Compound & Symmetry & Case & Method & Result \\
\hline
Hf2Mo & P-3m1, no. 164 & - & DFT-HSE06 & lowest ω_opt(Γ) (< 0 if imaginary) -67.95 cm-1 \\
ZrMo3CN3 & P3m1, no. 156 & on the lattice of TiMo3CN3 & DFT-HSE06 & density of states within about 0.2 eV of the Fermi energy 0.292 states/eV per atom \\